First-principles data

Crystal; Space group; Theory; Bulk modulus [GPa]; experiment
alabandite (manganous sulfide); -; r2SCAN+U+rVV10; 86; bulk modulus 81 GPa (alabandite, XRD under pressure)
RbDy2Ag3Te5; Cmcm; r2SCAN; 35; -
MnFeGa; Pnma, orthorhombic; r2SCAN; 126; -
BaSr3Sb2O; I4mm, tetragonal; r2SCAN+rVV10; 42; -
TiMnIr2; Fm-3m, cubic; r2SCAN; 234; -
rhombohedral lanthanum oxide fluoride; -; r2SCAN+rVV10; 124; -
DyPdGe; Imm2, orthorhombic; r2SCAN; 109; -
ErMoF6; P312, trigonal; r2SCAN+U; 45; -
BaLa2PtO5; P4/mbm, tetragonal; r2SCAN; 125; -
Rb2CeMnO4; P2/m, monoclinic; r2SCAN+U; 82; -
La2Cu2In; P4/mbm, tetragonal; r2SCAN+rVV10; 64; -
rhombohedral Ir3Te8; -; r2SCAN+rVV10; 80; -
CaLa2S2F4; I4/mmm, tetragonal; r2SCAN; 95; -
PdCu3Au4; P4/mmm; r2SCAN; 161; -
Mg3WN4; Pmn21; r2SCAN+rVV10; 132; -
Dy3S2; R-3m; r2SCAN; 80; -
La4Ti5Si4O22; C2/m; r2SCAN; 161; -
Ta3Al2C; P4132; PBEsol; 219; -
TiGaAl2; I4/mmm, tetragonal; r2SCAN; 115; -
PbGeTeO6; P312; r2SCAN+rVV10; 120; -
Sc2Pd; Fd-3m, cubic; r2SCAN+rVV10; 98; -
Bi4InTe7; P-3m1, trigonal; PBEsol; 37; -
Mg5Au4Zn4; I4/m; r2SCAN; 82; -
BaAgP; P63/mmc; r2SCAN+rVV10; 59; -